DFT results

Task: estimate the PBEsol result for LaPtIn3 (I4mm).
Answer: calculated band gap 0.0 eV

Q: What does GFN1-xTB (tight binding) give for HfSi5C6 (R3) (-3% (0001) biaxial strain)?
A: The calculated band gap is 1.6 eV.